First-principles data

interstitial N atom in the vicinity of the a-HfO2/a-In3GaZn2O8 interface, 0.6 Å into the amorphous In3GaZn2O8 from interface 2, bonded to 2 O at charge +3, bonded to 2 Hf + 1 In + 1 O at charge -1
functional: HISS
remark: one site in one model; shallow levels aren't counted; includes a wider rearrangement of the stack; a more oxidized form may be more stable
equilibrium trap charge state with E_F at E_v of a-In3GaZn2O8: 3 e
stable defect charge for the Fermi level at the bottom of the conduction band of amorphous In3GaZn2O8: -1 e